First-principles data

compound, symmetry, system, experiment, method, remark, formation energy from the elements [eV atom⁻¹]
Hf1 Ti2 Zn3, "P4/mmm, #123", -, -, r²SCAN+SOC, doubtful: it includes the strain energy of another functional's geometry, -0.2
BaRuO3 (barium ruthenium trioxide), "P63mc, #186", -, -, PBEsol, -, -1.9
Co3 Ir1 Mn4 Rh4 Si4, "P-43m, #215", -, -, PBEsol, -, -0.5
Au8 Ti1, "I4/mmm, #139", -, -, PBEsol, -, -0.1
Co1 I1 Te1, "C2/m, #12", -, -, r²SCAN+rVV10, -, -0.3
La3Rh2Ga3, P-62m, -, -, HSE06, -, -0.8
Ge1 Ni1 Pt5 Si2, "I-4m2, #119", -, -, HSE06, doubtful: it includes the strain energy of another functional's geometry, -0.7
B4 Bi1 K2 O12 P1, "P-1, #2", -, -, HSE06, -, -2.0
ordered Ta0.375Nb0.625Co, "Cm, #8", -, -, r²SCAN, -, -0.1
AgMnSe2, R3m, -, -, HSE06, not the ground state; doubtful: it includes the strain energy of another functional's geometry, -0.5
Ag6 Nb2 Ta1, "R-3m, #166", -, -, vdW-DF-C09, doubtful: it includes the strain energy of another functional's geometry, 0.2
Br6 Li2 Th1, "P-31m, #162", "two-dimensional (2D) nanosheet, 1 layer thick", -, rVV10, -, -1.9
BaScAuSe3, P21/m, -, -, r²SCAN, -, -1.6
Cl3 Cr1 Cs2 I3 In1, "Fmm2, #42", -, -, MACE-MPA-0 (machine-learned potential), -, -1.3
S8 Se2 Ta2 W3, "Cm, #8", "two-dimensional (2D) nanosheet, 1 layer thick", -, PET-MAD-S 1.6 (machine-learned potential), doubtful: it includes the strain energy of another functional's geometry, -1.0
ordered Ge0.5Sn0.5O2, "I41md, #109", -, -, LDA, doubtful: it includes the strain energy of another functional's geometry, -2.0
TiNi (titanium nickelide), "Cmcm, #63", -, "TiNi (phase not stated): formation enthalpy -66.53 kJ/mol, or -0.3448 eV/atom (298 K)", HSE06, doubtful: it includes the strain energy of another functional's geometry, -0.4
Ca3Lu4O9, R3, -, -, PBEsol+D3, doubtful: it includes the strain energy of another functional's geometry, -3.5
Co1 Ni2 Si4 V2, "I4mm, #107", -, -, HSE06, doubtful: it includes the strain energy of another functional's geometry, -0.1
Ag2 K2 Te4 Zr1, "C222, #21", -, -, HSE06, -, -0.9
KC2N5H4O6, P1, -, -, rVV10, -, -0.5
AgSO3, C2/m, -, -, SevenNet-l3i5+D3(BJ) (machine-learned potential), -, -0.8
Cu3Si (tricopper silicide), "Pm-3m, #221", -, Cu3Si (phase not stated): formation enthalpy -13.6 kJ/mol, r²SCAN+rVV10, doubtful: it includes the strain energy of another functional's geometry, -0.1
Ag1 Cu3 Sb4, "Cm, #8", -, -, r²SCAN, doubtful: it includes the strain energy of another functional's geometry, 0.2
Al1 Co1 Mo1 Ti1, "F-43m, #216", -, -, MACE-MPA-0 (machine-learned potential), -, -0.1
MgAuCu2, I4/mmm, -, -, MACE-MPA-0 (machine-learned potential), -, -0.2
Ca2 Mg1 S3, "P-3m1, #164", -, -, MS0, doubtful: it includes the strain energy of another functional's geometry, -2.1
Al1 Ge1 Pt4 Sc2, "Amm2, #38", -, -, MACE-MPA-0 (machine-learned potential), -, -1.1
ordered Hf0.25Zr0.75Si2, "Cm, #8", -, -, PBEsol, -, -0.7
Ge1 O1 Sc1, "P4/nmm, #129", -, -, WC, doubtful: it includes the strain energy of another functional's geometry, -2.2
Nb3 Se1, "Pm-3n, #223", -, -, PET-OMAD-S (machine-learned potential), -, -0.2
MoReSe4, Pmmn, "sheet, 1 layer", -, r²SCAN+D3(BJ), -, -0.4